LAK on r2SCAN geometries run on a-InGaZnO4 model prepared by cooling at 3 K/ps, In atom (neighbours O at 2.03, 2.11 and 2.18 Å; H at 1.77 Å; nearest metal In at 3.06 Å; 1.77 Å from the defect) at an O vacancy holding one H (charge 0; as H on metal; the missing O was bonded to 3 In; nearest metals In at 2.1 Å, In at 2.1 Å, In at 2.2 Å, Zn at 2.9 Å and Ga at 3.5 Å) (remark: a learned potential made the glass; it may ionize in a larger cell; this form is never the stable one in HSE06) finished: l = 0 component of the spin population in the atom's PAW augmentation sphere = 0.012 electrons, p-projected spin density integrated over the atomic PAW sphere = 0.026 electrons, atomic d spin population ρ_d within the PAW radius = 0.010 electrons